Calculated properties

crystal; space group; system; lab value; method; remark; result
orthorhombic BeScON; Pca21; -; -; r²SCAN; -; volume 9.4 Å³ per atom
rhombohedral Bi2Cu2Se5; R-3m; -; -; r²SCAN+rVV10; -; "density ρ 6.99 g cm⁻³; E_hull (compound itself excluded from the hull) 20 meV atom⁻¹; cohesion energy 3.29 eV/atom; electronic DOS g(E_F) 0.26 per eV per atom"
monoclinic Mg6CrO7; C2/m; -; -; r²SCAN; -; magnetic moment 0.00 μB per atom
trigonal Ga2V3S6; P-3m1; double counting: following, kelvin: 600; -; r²SCAN+DMFT at 600 K, paramagnetic; -; largest PM-state long-lived site magnetic moment along one axis calculated with DMFT 2.84 μ_B
orthorhombic Co2MnSiO6; Pna21; -; -; r²SCAN+U; -; "density ρ 4.95 g cm⁻³; E_hull (compound itself excluded from the hull) 58 meV atom⁻¹"
orthorhombic NdFe10Si2; Immm; -; -; r²SCAN; -; bulk modulus 133 GPa
orthorhombic Ta2Cr4SiC4P; Pmma; -; -; r²SCAN; the magnetic order is undecided; "largest local moment 1.96 μ_B; saturation magnetisation μ_0M_s 0.66 T; magnitude of the spin polarisation P at the Fermi energy 26 %; FM stabilisation energy against the most favourable competing order 1 meV per magnetic atom"
monoclinic NbVO5; Cm; -; -; r²SCAN; -; electronic part of the relative permittivity at the r²SCAN level 5.07
rhombohedral TiTe2; R-3m; -; TiTe2 (P-3m1): density = 6.24 g/cm³, cohesive energy = 3.84 eV per atom (heats of formation); r²SCAN+rVV10; -; "density ρ 5.94 g cm⁻³; cohesion energy 4.13 eV/atom; electronic DOS g(E_F) 0.405 per eV per atom"
hexagonal TiTa2Co9; P63/mmc; ISPIN = 1; -; r²SCAN; -; "density ρ 11.31 g cm⁻³; cohesion energy 5.30 eV/atom; electronic DOS g(E_F) 0.746 per eV per atom"
triclinic Zn2SnO3(CO3); P1; -; -; r²SCAN+rVV10; -; volume 10.6 Å³ per atom
trigonal CsTl3Cd6Te8 (10-10) surface; P-3m1; -; -; r²SCAN+rVV10; -; surface energy σ 0.31 J/m^2